Calculated properties

rhombohedral Na₂TaNbO₆(11-20) surface [R-3, No. 148], film 11.1 angstroms in thickness; MACE-MPA-0 (machine-learned potential); surface energy per unit area 0.87 J/m^2
cubic PbF₂(111) surface, film 10.4 angstroms in thickness; PW91 (remark: doubtful: it includes the strain energy of another functional's geometry); surface energy per unit area 0.21 J/m^2
hcp Cu(10-11) surface, film 3.9 angstroms in thickness; PBE; surface energy per unit area 1.36 J/m^2 [measured: Cu (Fm-3m): mean surface energy 1.725 J/m² (crystal-vapor)]
rhombohedral Li₆AgZn(10-10) surface [R-3m, No. 166], film 5.2 angstroms in thickness; PBE (remark: doubtful: it includes the strain energy of another functional's geometry); surface energy per unit area 0.69 J/m^2
Cd2AsCl [P3m1], (11-20) surface, 8.9 Å film; WC (remark: doubtful: it includes the strain energy of another functional's geometry); surface energy per unit area 0.13 J/m^2
tetragonal LaPd₂Sb₂(100) surface [P4/nmm, No. 129], film 7.0 angstroms in thickness; PET-OMAD-S (machine-learned potential); surface energy per unit area 0.76 J/m^2
CaZn2Sb2 [P-3m1], (11-20) surface, 4.5 Å film; PBE; surface energy per unit area 0.39 J/m^2
FeB4 [Pnnm], (010) surface, 7.9 Å film; PBE (remark: doubtful); surface energy per unit area 3.53 J/m^2
TiVO4 [Pmn21], (100) surface, 7.4 Å film; PBEsol; surface energy per unit area 0.42 J/m^2
HfO2 [P42/nmc], (100) surface, 7.2 Å film; optB88-vdW (remark: doubtful: it includes the strain energy of another functional's geometry); surface energy per unit area 1.35 J/m^2
MgPb3 [P-6m2], (11-20) surface, 3.5 Å film; PBEsol (remark: doubtful: it includes the strain energy of another functional's geometry); surface energy per unit area 0.51 J/m^2
trigonal LiAlS₂(11-20) surface [P3m1, No. 156], film 5.6 angstroms in thickness; PBEsol+D3 (remark: doubtful: it includes the strain energy of another functional's geometry); surface energy per unit area 0.60 J/m^2